Simulation summary

| formula | system | method | remark | result |
|---|---|---|---|---|
| P solute at the Σ5(310)[001] STGB in fcc Rh | A = 0.91 nm² per solute | r2SCAN | not checked against measurements | surface segregation energy from a substitutional site in bulk Rh, solute at its most stable site on either fracture surface (negative if bound) -2.62 eV |
| Cl segregant at the N-terminated Rh(111)/WC-type TaN(0001) coincidence interface | one solute per 1.00 nm² of interface, lattice-matched at 16:13 surface cells with a 13.9° twist, mismatch strain of 1.5% and 1.5% taken up by TaN | r2SCAN | not checked against measurements; an idealized interface, with no sites tried inside the TaN; the fracture surfaces are metastable; the host has moments that may be an artifact | ΔE_seg (free surface) for a solute moving from a bulk Rh substitutional site onto the Rh fracture surface, negative if bound -5.00 eV |